formula  case  method  remark  difference of the Zr 3d binding energy from that of gaseous ZrF4 (the solid's counted from the Fermi level, and the gas's from the vacuum level) [eV]
slab of orthorhombic Hf₀.₅Zr₀.₅O₂ between the (001) faces of two tungsten electrodes, with a further 6.0 O atoms per square nanometre  Zr atom (bonded to 7 O at 2.05 to 2.49 Å; 2.3 Å from the defect's centre; 3.0 Å into the orthorhombic Hf0.5Zr0.5O2 from the electrode's outer plane that the polarization points towards) at an O vacancy (2.1 Å into the orthorhombic Hf0.5Zr0.5O2 from the electrode's outer plane that the polarization points towards) in a stack  r2SCAN ΔSCF  atoms' shifts narrowly missed their lab check; one small model of the interface; the stack has a lower, rebuilt form; a final state screened by an electron from the metal, up to 1 eV under the poorly screened one; the oxide's binding energies are probably too high  -9.55
MIM structure with a monoclinic ZrO₂(010) dielectric, TiN(001) electrodes and 5.5 × 10¹⁴ cm⁻² of excess O  Zr atom (bonded to 6 O at 2.03 to 2.31 Å and 1 F at 2.14 Å; bonded to the added F; 3.3 Å into the monoclinic ZrO2(010) from the electrode's outer plane) at F on O's site (2.0 Å into the monoclinic ZrO2(010) from the electrode's outer plane) in a stack  r2SCAN ΔSCF  atoms' shifts narrowly missed their lab check; one small model of the interface; a final state screened by an electron from the metal, up to 1 eV under the poorly screened one; the oxide's binding energies are probably too high  -8.82